Within DFT-r2SCAN, K3BiF8 in C2/c, no. 15 is found to have an avg. Bader charge (K) of 0.91 e, an avg. Bader charge (Bi) of 3.01 e and an avg. Bader charge (F) of -0.72 e.

Within DFT-r2SCAN, PtZn2 in Immm, no. 71 is found to have an avg. Bader charge (Pt) of -0.92 e and an avg. Bader charge (Zn) of 0.46 e.